Simulation summary

rearranged form of bare β-Si3N4(0001), one impact of a neutral 5 eV H atom, incident along the normal, aimed at a point 0.1 Å from the highest Si atom, on a line that passes 0.10 Å from Si 0.6 Å below the top and 1.66 Å from N at the top, slab at 0 K
functional: RPBE molecular dynamics
remark: not checked against measurements; one trajectory, not a mean
max. H depth relative to the highest host atom (positive below, negative above): -0.36 Å
maximum recoil energy E_R,max over slab atoms: 0.38 eV